Calculated properties

Within DD-PBE0 on HSE06 geometries, Os on Al's site in wurtzite AlN (P63mc) (charge +2, spin 1/2, about Cs symmetry, nucleus: N with 3 Al at 1.95 to 1.96 Å and 1 Os at 2.01 Å, 2.01 Å from the atom with the most spin) is found to have an a<sub>iso</sub>(¹⁴N) of -0.35 MHz, a dipolar hyperfine coupling T of ¹⁴N (A∥ = A<sub>iso</sub> + 2T) of 3.64 MHz, a ¹⁴N NQCC of 2.60 MHz and a net unpaired spin inside the atomic Voronoi polyhedron of 0.054 electrons.